Relaxed structures from a DFT study of interstitial Li at the P core of the Lomer edge dislocation in GaP (F-43m)

They can include metastable forms and reference structures, such as a clean host or a free molecule. Learned potentials proposed many of the starting structures, and made any amorphous part.

The defect in the dipole's cell (Ga280LiP280, charge +1), relaxed in r2SCAN:
561
Lattice="19.1433 -19.3605 -1.9294 19.1434 19.3605 1.9258 0 0 15.4207" pbc="T T T"
Ga 19.176 -17.301 -0.006
P 17.374 -15.863 -0.005
P 21.186 -15.921 -0.003
Ga 19.655 -11.771 -0.003
Ga 23.49 -11.808 -0.004
Ga 15.908 -11.667 -0.003
Ga 12.146 -11.502 -0.002
P 25.49 -10.46 -0.004
P 21.592 -10.389 -0.004
P 10.207 -10.253 -0.001
P 14.077 -10.259 -0.002
P 17.82 -10.336 -0.002
Ga 8.296 -6.412 -0.001
Ga 12.118 -6.412 -0.002
Ga 15.869 -6.309 -0.002
Ga 19.588 -6.222 -0.003
Ga 23.443 -6.21 -0.002
Ga 27.364 -6.14 -0.005
Ga 31.338 -6.14 -0.005
P 10.207 -5.158 -0.002
P 6.46 -5.023 -0.001
P 13.954 -5.023 -0.002
P 17.655 -4.84 -0.003
P 21.465 -4.827 -0.003
P 25.353 -4.768 -0.003
P 33.348 -4.768 -0.003
P 29.351 -4.673 -0.029
Ga 8.996 -1.189 -0.002
Ga 11.417 -1.189 -0.002
Ga 5.326 -0.791 -0.001
Ga 15.087 -0.791 -0.002
Ga 1.474 -0.715 -0.001
Ga 18.94 -0.715 -0.003
Ga 22.822 -0.669 -0.006
Ga 35.879 -0.669 -0.007
Ga 26.777 -0.567 -0.01
Ga 31.925 -0.567 -0.01
P 18.799 -18.646 1.925
Ga 21.397 -14.554 1.925
Ga 17.585 -14.503 1.925
P 23.405 -13.204 1.924
P 19.545 -13.139 1.925
P 15.837 -12.993 1.926
Ga 10.207 -8.96 1.926
Ga 14.067 -8.965 1.926
Ga 17.821 -8.996 1.925
Ga 21.593 -9 1.924
Ga 25.477 -9.033 1.924
P 8.273 -7.703 1.926
P 12.141 -7.702 1.926
P 15.946 -7.624 1.926
P 19.688 -7.591 1.925
P 23.528 -7.615 1.923
P 27.415 -7.572 1.922
Ga 10.207 -3.879 1.926
Ga 6.578 -3.715 1.926
Ga 13.836 -3.715 1.926
Ga 17.461 -3.484 1.925
Ga 21.277 -3.456 1.924
Ga 25.207 -3.381 1.93
Ga 33.494 -3.382 1.93
Ga 29.351 -3.294 1.892
P 8.451 -2.426 1.926
P 11.963 -2.427 1.926
P 4.919 -2.128 1.927
P 15.494 -2.128 1.925
P 19.281 -2.064 1.925
P 23.138 -2.032 1.924
P 35.562 -2.032 1.923
P 27.145 -1.911 1.939
P 31.556 -1.911 1.939
Ga 7.859 1.83 1.926
Ga 12.555 1.83 1.925
Ga 3.888 2.011 1.926
Ga 16.526 2.011 1.925
Ga 20.382 2.059 1.922
Ga 24.161 2.135 1.903
Ga 34.54 2.135 1.901
Ga 27.697 2.582 1.902
Ga 31.004 2.582 1.902
P 10.207 2.983 1.926
P 5.989 3.329 1.926
P 14.424 3.329 1.925
P 18.371 3.44 1.925
P 22.183 3.497 1.923
P 25.755 3.774 1.924
P 32.946 3.774 1.923
P 29.351 4.121 1.925
Ga 8.267 7.411 1.926
Ga 12.148 7.41 1.925
Ga 16.068 7.552 1.925
Ga 19.903 7.589 1.925
Ga 23.65 7.693 1.924
Ga 27.412 7.858 1.924
P 10.207 8.878 1.925
P 14.067 8.9 1.924
P 17.965 8.971 1.925
P 21.737 9.025 1.925
P 25.48 9.101 1.925
Ga 19.97 13.138 1.925
Ga 23.688 13.051 1.925
Ga 16.115 13.15 1.927
P 18.092 14.533 1.925
P 21.902 14.52 1.925
Li 29.352 -1.131 3.846
Ga 19.176 -17.301 3.856
P 17.375 -15.863 3.855
P 21.186 -15.921 3.853
Ga 19.655 -11.771 3.853
Ga 23.489 -11.809 3.852
Ga 15.908 -11.667 3.854
Ga 12.146 -11.502 3.854
P 25.49 -10.461 3.852
P 21.592 -10.389 3.852
P 10.207 -10.253 3.853
P 14.077 -10.259 3.853
P 17.82 -10.336 3.853
Ga 8.296 -6.412 3.854
Ga 12.118 -6.412 3.853
Ga 15.869 -6.309 3.853
Ga 19.587 -6.223 3.853
Ga 23.438 -6.216 3.852
Ga 27.361 -6.148 3.851
Ga 31.341 -6.148 3.851
P 10.207 -5.158 3.854
P 6.46 -5.023 3.854
P 13.954 -5.023 3.853
P 17.655 -4.84 3.853
P 21.465 -4.828 3.852
P 25.35 -4.778 3.852
P 33.352 -4.778 3.852
P 29.351 -4.679 3.852
Ga 8.997 -1.189 3.853
Ga 11.417 -1.189 3.854
Ga 5.328 -0.792 3.854
Ga 15.085 -0.791 3.853
Ga 1.479 -0.716 3.855
Ga 18.935 -0.716 3.853
Ga 22.797 -0.679 3.852
Ga 35.903 -0.678 3.851
Ga 26.642 -0.535 3.852
Ga 32.061 -0.534 3.852
P 7.426 0.515 3.854
P 12.987 0.515 3.853
P 3.523 0.666 3.855
P 16.891 0.666 3.853
P 20.759 0.715 3.853
P 24.602 0.811 3.853
P 34.1 0.812 3.852
P 28.218 1.306 3.852
P 30.483 1.306 3.852
Ga 10.207 4.447 3.853
Ga 6.15 4.712 3.854
Ga 14.264 4.711 3.853
Ga 18.161 4.806 3.853
Ga 21.972 4.857 3.853
Ga 25.657 5.098 3.852
Ga 33.043 5.098 3.852
Ga 29.351 5.373 3.852
P 8.247 5.967 3.853
P 12.167 5.967 3.853
P 16.152 6.157 3.853
P 20.013 6.221 3.853
P 23.72 6.367 3.852
P 27.417 6.573 3.852
P 31.284 6.574 3.852
Ga 10.207 10.317 3.853
Ga 14.081 10.327 3.853
Ga 17.964 10.359 3.853
Ga 21.736 10.364 3.852
Ga 25.491 10.395 3.852
P 16.03 11.745 3.853
P 23.611 11.736 3.852
P 12.143 11.789 3.851
P 19.869 11.77 3.853
Ga 18.281 15.905 3.852
Ga 22.096 15.877 3.853
P 20.276 17.296 3.853
P 18.791 -18.648 5.782
Ga 21.397 -14.554 5.781
Ga 17.587 -14.502 5.784
P 23.406 -13.203 5.78
P 19.545 -13.138 5.781
P 15.838 -12.993 5.781
Ga 10.207 -8.961 5.781
Ga 14.067 -8.965 5.781
Ga 17.821 -8.996 5.781
Ga 21.594 -9 5.78
Ga 25.477 -9.033 5.78
P 8.273 -7.703 5.781
P 12.141 -7.703 5.781
P 15.946 -7.624 5.781
P 19.688 -7.591 5.78
P 23.528 -7.615 5.78
P 27.415 -7.571 5.781
Ga 10.207 -3.879 5.781
Ga 6.578 -3.715 5.782
Ga 13.836 -3.715 5.781
Ga 17.461 -3.484 5.781
Ga 21.277 -3.456 5.781
Ga 25.207 -3.38 5.774
Ga 33.495 -3.38 5.774
Ga 29.351 -3.296 5.812
P 8.451 -2.426 5.781
P 11.963 -2.427 5.781
P 4.919 -2.128 5.782
P 15.494 -2.128 5.781
P 19.281 -2.064 5.78
P 23.138 -2.032 5.781
P 35.563 -2.032 5.78
P 27.146 -1.912 5.765
P 31.556 -1.912 5.764
Ga 7.859 1.83 5.782
Ga 12.555 1.83 5.781
Ga 3.888 2.011 5.783
Ga 16.526 2.011 5.781
Ga 20.382 2.059 5.783
Ga 24.161 2.135 5.803
Ga 34.541 2.136 5.802
Ga 27.697 2.582 5.802
Ga 31.004 2.582 5.801
P 10.207 2.983 5.781
P 5.99 3.329 5.782
P 14.424 3.329 5.781
P 18.371 3.44 5.781
P 22.183 3.497 5.783
P 25.755 3.774 5.78
P 32.946 3.774 5.78
P 29.351 4.121 5.778
Ga 8.267 7.41 5.781
Ga 12.148 7.41 5.781
Ga 16.068 7.551 5.781
Ga 19.903 7.589 5.781
Ga 23.65 7.693 5.78
Ga 27.412 7.858 5.78
P 10.207 8.878 5.781
P 14.068 8.899 5.781
P 17.965 8.971 5.781
P 21.737 9.024 5.78
P 25.48 9.101 5.78
Ga 16.12 13.144 5.781
Ga 19.971 13.137 5.781
Ga 23.689 13.051 5.78
P 18.093 14.532 5.781
P 21.902 14.52 5.78
Ga 19.173 -17.301 7.709
P 17.368 -15.867 7.709
P 21.185 -15.921 7.708
Ga 19.656 -11.771 7.709
Ga 23.49 -11.808 7.708
Ga 15.908 -11.667 7.709
Ga 12.146 -11.503 7.709
P 25.49 -10.46 7.708
P 21.593 -10.388 7.708
P 10.207 -10.253 7.709
P 14.077 -10.259 7.708
P 17.82 -10.336 7.708
Ga 8.296 -6.412 7.709
Ga 12.118 -6.412 7.709
Ga 15.869 -6.309 7.708
Ga 19.588 -6.222 7.708
Ga 23.443 -6.209 7.706
Ga 27.363 -6.139 7.709
Ga 31.338 -6.14 7.709
P 10.207 -5.159 7.709
P 6.46 -5.023 7.709
P 13.954 -5.023 7.709
P 17.655 -4.84 7.708
P 21.465 -4.827 7.708
P 25.353 -4.767 7.706
P 33.349 -4.768 7.706
P 29.351 -4.674 7.735
Ga 8.996 -1.189 7.709
Ga 11.417 -1.189 7.709
Ga 5.327 -0.791 7.71
Ga 15.087 -0.791 7.708
Ga 1.474 -0.715 7.711
Ga 18.94 -0.715 7.709
Ga 22.821 -0.669 7.711
Ga 35.88 -0.669 7.71
Ga 26.776 -0.567 7.713
Ga 31.925 -0.567 7.712
P 7.426 0.515 7.709
P 12.988 0.515 7.709
P 3.521 0.665 7.71
P 16.893 0.666 7.708
P 20.766 0.712 7.709
P 24.651 0.784 7.711
P 34.051 0.785 7.71
P 28.231 1.295 7.715
P 30.47 1.295 7.715
Ga 10.207 4.447 7.709
Ga 6.15 4.712 7.709
Ga 14.264 4.711 7.709
Ga 18.161 4.807 7.709
Ga 21.971 4.858 7.712
Ga 25.657 5.099 7.711
Ga 33.044 5.099 7.71
Ga 29.351 5.372 7.709
P 8.247 5.967 7.709
P 12.167 5.967 7.709
P 16.152 6.157 7.709
P 20.012 6.222 7.709
P 23.72 6.367 7.708
P 27.418 6.574 7.707
P 31.284 6.574 7.706
Ga 10.207 10.317 7.709
Ga 14.08 10.327 7.709
Ga 17.964 10.359 7.709
Ga 21.736 10.364 7.708
Ga 25.491 10.395 7.708
P 16.03 11.745 7.709
P 23.611 11.736 7.707
P 12.143 11.789 7.711
P 19.869 11.77 7.708
Ga 18.281 15.905 7.709
Ga 22.097 15.876 7.708
P 20.276 17.296 7.708
P 18.79 -18.648 9.636
Ga 21.397 -14.554 9.635
Ga 17.585 -14.505 9.636
P 23.405 -13.203 9.635
P 19.544 -13.139 9.636
P 15.838 -12.993 9.636
Ga 10.207 -8.961 9.636
Ga 14.067 -8.965 9.636
Ga 17.822 -8.996 9.636
Ga 21.596 -8.998 9.635
Ga 25.479 -9.029 9.635
P 8.273 -7.703 9.637
P 12.141 -7.703 9.636
P 15.946 -7.625 9.636
P 19.688 -7.59 9.635
P 23.529 -7.612 9.634
P 27.415 -7.566 9.638
Ga 10.207 -3.879 9.636
Ga 6.578 -3.715 9.637
Ga 13.836 -3.715 9.636
Ga 17.461 -3.483 9.636
Ga 21.279 -3.453 9.636
Ga 25.216 -3.371 9.636
Ga 33.486 -3.371 9.636
Ga 29.351 -3.21 9.646
P 8.451 -2.426 9.636
P 11.963 -2.427 9.637
P 4.919 -2.128 9.637
P 15.494 -2.128 9.636
P 19.281 -2.065 9.636
P 23.14 -2.033 9.636
P 35.561 -2.033 9.635
P 27.148 -1.926 9.634
P 31.553 -1.926 9.634
Ga 7.859 1.83 9.637
Ga 12.555 1.83 9.636
Ga 3.887 2.011 9.638
Ga 16.527 2.012 9.636
Ga 20.385 2.059 9.637
Ga 24.17 2.123 9.64
Ga 34.532 2.123 9.638
Ga 27.698 2.581 9.642
Ga 31.003 2.581 9.641
P 10.207 2.983 9.637
P 5.989 3.329 9.637
P 14.425 3.329 9.636
P 18.372 3.439 9.636
P 22.189 3.492 9.636
P 25.755 3.773 9.636
P 32.946 3.773 9.635
P 29.351 4.123 9.636
Ga 8.267 7.411 9.637
Ga 12.147 7.411 9.637
Ga 16.067 7.552 9.637
Ga 19.902 7.59 9.637
Ga 23.649 7.693 9.636
Ga 27.412 7.858 9.635
P 10.207 8.879 9.637
P 14.067 8.9 9.637
P 17.965 8.971 9.637
P 21.737 9.025 9.635
P 25.48 9.101 9.635
Ga 19.97 13.138 9.636
Ga 23.688 13.051 9.635
Ga 16.115 13.151 9.635
P 18.092 14.533 9.637
P 21.902 14.52 9.636
Ga 19.173 -17.301 11.562
P 17.368 -15.867 11.562
P 21.185 -15.921 11.563
Ga 19.656 -11.77 11.562
Ga 23.49 -11.807 11.562
Ga 15.908 -11.667 11.563
Ga 12.146 -11.503 11.563
P 25.49 -10.459 11.562
P 21.593 -10.387 11.562
P 10.207 -10.253 11.564
P 14.077 -10.259 11.564
P 17.821 -10.336 11.563
Ga 8.296 -6.412 11.564
Ga 12.118 -6.412 11.564
Ga 15.869 -6.309 11.563
Ga 19.588 -6.222 11.563
Ga 23.444 -6.209 11.562
Ga 27.374 -6.126 11.562
Ga 31.327 -6.126 11.562
P 10.207 -5.159 11.564
P 6.46 -5.023 11.564
P 13.954 -5.023 11.564
P 17.655 -4.84 11.563
P 21.466 -4.827 11.563
P 25.352 -4.77 11.562
P 33.349 -4.77 11.562
P 29.351 -4.655 11.562
Ga 8.996 -1.189 11.564
Ga 11.417 -1.189 11.564
Ga 5.326 -0.791 11.565
Ga 15.087 -0.791 11.563
Ga 1.473 -0.715 11.565
Ga 18.941 -0.715 11.563
Ga 22.823 -0.669 11.563
Ga 35.878 -0.668 11.562
Ga 26.775 -0.57 11.563
Ga 31.926 -0.569 11.562
P 7.426 0.515 11.564
P 12.988 0.515 11.564
P 3.521 0.665 11.565
P 16.893 0.666 11.563
P 20.767 0.712 11.563
P 24.652 0.785 11.563
P 34.049 0.785 11.562
P 28.23 1.294 11.562
P 30.471 1.294 11.562
Ga 10.207 4.448 11.564
Ga 6.15 4.712 11.564
Ga 14.264 4.712 11.564
Ga 18.161 4.807 11.564
Ga 21.973 4.855 11.563
Ga 25.657 5.098 11.563
Ga 33.044 5.098 11.562
Ga 29.351 5.374 11.562
P 8.247 5.968 11.564
P 12.167 5.967 11.564
P 16.152 6.157 11.564
P 20.013 6.221 11.564
P 23.719 6.367 11.563
P 27.416 6.574 11.562
P 31.285 6.574 11.562
Ga 10.207 10.322 11.564
Ga 14.078 10.331 11.565
Ga 17.962 10.362 11.563
Ga 21.736 10.365 11.563
Ga 25.491 10.395 11.563
P 16.028 11.748 11.563
P 23.611 11.736 11.563
P 12.142 11.794 11.567
P 19.869 11.77 11.563
Ga 18.279 15.908 11.564
Ga 22.096 15.877 11.563
P 20.276 17.296 11.563
P 18.791 -18.648 13.49
Ga 21.397 -14.554 13.489
Ga 17.587 -14.502 13.487
P 23.406 -13.203 13.49
P 19.546 -13.138 13.489
P 15.838 -12.993 13.491
Ga 10.207 -8.961 13.492
Ga 14.067 -8.965 13.491
Ga 17.822 -8.996 13.491
Ga 21.595 -8.998 13.49
Ga 25.479 -9.029 13.489
P 8.273 -7.703 13.492
P 12.141 -7.703 13.491
P 15.946 -7.624 13.491
P 19.688 -7.59 13.49
P 23.529 -7.612 13.49
P 27.415 -7.567 13.487
Ga 10.207 -3.879 13.492
Ga 6.578 -3.715 13.492
Ga 13.836 -3.715 13.491
Ga 17.461 -3.483 13.49
Ga 21.279 -3.453 13.49
Ga 25.216 -3.371 13.488
Ga 33.486 -3.371 13.488
Ga 29.351 -3.212 13.48
P 8.451 -2.426 13.491
P 11.963 -2.427 13.492
P 4.919 -2.128 13.492
P 15.495 -2.128 13.491
P 19.281 -2.065 13.49
P 23.14 -2.033 13.49
P 35.561 -2.033 13.489
P 27.148 -1.927 13.49
P 31.553 -1.927 13.49
Ga 7.859 1.83 13.492
Ga 12.555 1.83 13.491
Ga 3.887 2.011 13.492
Ga 16.527 2.011 13.49
Ga 20.385 2.059 13.49
Ga 24.17 2.123 13.487
Ga 34.532 2.123 13.485
Ga 27.698 2.582 13.482
Ga 31.003 2.581 13.482
P 10.207 2.983 13.492
P 5.989 3.329 13.492
P 14.425 3.329 13.491
P 18.372 3.439 13.491
P 22.189 3.492 13.49
P 25.755 3.773 13.489
P 32.946 3.773 13.489
P 29.351 4.123 13.489
Ga 8.267 7.412 13.492
Ga 12.147 7.412 13.491
Ga 16.067 7.553 13.491
Ga 19.902 7.59 13.49
Ga 23.649 7.693 13.49
Ga 27.412 7.858 13.49
P 10.207 8.88 13.492
P 14.067 8.901 13.491
P 17.964 8.973 13.491
P 21.737 9.025 13.49
P 25.48 9.101 13.491
Ga 19.969 13.139 13.491
Ga 23.688 13.051 13.49
Ga 16.113 13.151 13.491
P 18.092 14.533 13.491
P 21.902 14.52 13.491
P 7.425 0.515 15.419
P 12.988 0.515 15.419
P 3.521 0.665 15.42
P 16.893 0.665 15.418
P 20.767 0.712 15.417
P 24.651 0.784 15.415
P 34.05 0.785 15.413
P 28.23 1.295 15.409
P 30.47 1.295 15.409
Ga 10.207 4.448 15.419
Ga 6.15 4.712 15.419
Ga 14.264 4.712 15.418
Ga 18.161 4.807 15.418
Ga 21.971 4.858 15.414
Ga 25.657 5.099 15.414
Ga 33.044 5.099 15.414
Ga 29.351 5.372 15.415
P 8.247 5.968 15.419
P 12.167 5.967 15.418
P 16.152 6.157 15.418
P 20.012 6.222 15.417
P 23.72 6.367 15.418
P 27.418 6.574 15.418
P 31.284 6.574 15.417
Ga 10.207 10.322 15.419
Ga 14.079 10.331 15.418
Ga 17.962 10.362 15.419
Ga 21.736 10.365 15.418
Ga 25.49 10.395 15.418
P 16.028 11.748 15.419
P 23.611 11.736 15.418
P 12.142 11.794 15.416
P 19.869 11.77 15.418
Ga 18.279 15.908 15.418
Ga 22.096 15.877 15.418
P 20.276 17.296 15.418
